Computed values

Q: What does r2SCAN+D4 give for LiSb5Te2 in R-3m, No. 166?
A: The enthalpy of formation is -0.17 eV per atom.

Task: estimate the DFT (r2SCAN) result for Sc5O4N2 in P-3m1, No. 164.
Answer: enthalpy of formation -2.99 eV per atom

Q: What does r2SCAN+D4 give for Pt2GaGeSe8 in C2/m, No. 12?
A: The enthalpy of formation is -0.40 eV per atom.

Task: estimate the DFT (r2SCAN) result for BaSnAs2 in C2/c.
Answer: enthalpy of formation -0.78 eV per atom

Q: What does DFT (r2SCAN) give for NiIrAs2Se2 in P21, No. 4?
A: The enthalpy of formation is -0.43 eV per atom.

Q: What does r2SCAN+rVV10 give for KC4Bi2Se in P2/m, No. 10?
A: The enthalpy of formation is -0.28 eV per atom.

Q: What does DFT (r2SCAN) give for Pd8Zn3Al4Ge in Pm-3m?
A: The enthalpy of formation is -0.69 eV per atom.

Q: What does DFT (r2SCAN) give for Ti2V3Tc4 in P-3m1, No. 164?
A: The enthalpy of formation is -0.49 eV per atom.

Task: estimate the DFT (r2SCAN) result for TiMnNi4Cu3Al5 in R3m, No. 160.
Answer: enthalpy of formation -0.47 eV per atom

Q: What does DFT-PBEsol give for Zr3Pb2C2 in R-3m, No. 166?
A: The enthalpy of formation is -0.65 eV per atom.

Task: estimate the r2SCANh result for RuCd2H6 in R-3.
Answer: enthalpy of formation -0.06 eV per atom

Q: What does DFT-PBEsol give for IrAl6 in Cmcm, No. 63?
A: The enthalpy of formation is -0.33 eV per atom.